Calculated properties

1. reaction Ir(MeCp)(chd)* → Ir(cyclo[CH2CHCHCHCHCH])(MeCp)* + H* on Ir(211) precovered with 7.7 CO per nm², 1.82 nm² cell, chd: 1,3-cyclohexadiene: RPBE//rev-vdW-DF2 (remark: an adsorbate's ring lies on the surface, and has nearly left its metal; the reactant is unbound in this method, so this means little) activation barrier from the adsorbed reactant 0.09 eV
2. bond-breaking step MoOCl₄* → MoOCl₃* + chlorine adatom on molybdenum (321) with a preadsorbed CH₃ density of 7.2 nm⁻², supercell area of 1.11 nm²: rev-vdW-DF2 (remark: this method missed its lab check on clean surfaces' barriers; the layer rearranges into a higher form than its reference, and a lower one may exist; the saddle has no imaginary mode on a rigid slab; the search may have missed a lower arrangement of the layer) activation barrier from the adsorbed reactant 0.30 eV
3. reaction (CH₃)₂NNH₂* → N(CH₃)₂* + NH₂* on Ru(0001) precovered with 0.6 cymene per nm², 1.59 nm² cell, cymene: p-cymene: optB88-vdW//rev-vdW-DF2 (remark: the same calculation in rev-vdW-DF2 missed its lab check on clean surfaces' barriers) activation barrier from the adsorbed reactant 0.29 eV
4. N₂H₄(ads) → NH₂NH(ads) + H(ads) on Rh(211) with 1.7 nm⁻² of preadsorbed hexafluoroacetylacetonate, 1.78 nm² cell, hfac: hexafluoroacetylacetonate: rev-vdW-DF2 (remark: this method missed its lab check on clean surfaces' barriers; the layer rearranges into a higher form than its reference, and a lower one may exist; the layer has a lower arrangement that the search missed; the barrier may be too high, as the path starts above the reactants' lowest state; the search may have missed a lower arrangement of the layer) activation barrier from the adsorbed reactant 1.32 eV, reverse activation barrier from the separately adsorbed products 1.18 eV
5. H transfer from adsorbed SiH₃CH₃ to the Ni/Si-terminated NiSi(010) surface (unit cell with b < a < c) to give SiH₂CH₃* and H*: RPBE//rev-vdW-DF2 (remark: the barrier may be too low, as DFT didn't follow the whole path) activation barrier from the adsorbed reactant 0.14 eV, energy of the transition state relative to the gas-phase reactant -0.04 eV
6. the reaction MoO2Br2* → MoOBr2* + O* on Si-terminated tetragonal MoSi2(112) precovered with 5.6 I per nm², 1.24 nm² cell: r²SCAN+rVV10//rev-vdW-DF2 (remark: the same calculation in rev-vdW-DF2 missed its lab check on clean surfaces' barriers; the surface itself rearranges; the layer rearranges into a higher form than its reference, and a lower one may exist; the barrier may be too high, as the path starts above the reactants' lowest state; the search may have missed a lower arrangement of the layer) activation barrier from the adsorbed reactant 1.24 eV
7. AlI₃(ads) → AlI₂(ads) + I(ads) on Al-terminated NiAl(100): optB88-vdW//rev-vdW-DF2 (remark: the same calculation in rev-vdW-DF2 missed its lab check; it probably has a faster way to split) activation barrier from the adsorbed reactant 0.14 eV, energy of the transition state relative to the gas-phase reactant -3.04 eV